Simulation summary

When the (Cl(O)–Ca(Al)) defect complex in alpha-Al2O3 (charge +2, spin 1, about C1 symmetry, nucleus: Al with 6 O at 1.78 to 2.24 Å, 2.24 Å from the atom with the most spin) is calculated with DD-PBE0 on HSE06 geometries, the quadrupole coupling eQVzz/h of ²⁷Al is -7.79 MHz and the net spin on the atom (in its Voronoi cell) is -0.007 electrons.